DFT results

We ran PBEsol+D3(BJ) on a neutral vacancy on the aluminum sublattice (next to 4 P) in In2Al2P3As (space group No. 1) (biaxial ε∥ = +0.5%, (001) plane in the ordered lattice's basis, cell size 32 atoms) and found that its calculated largest gap near EF is 1.412 eV.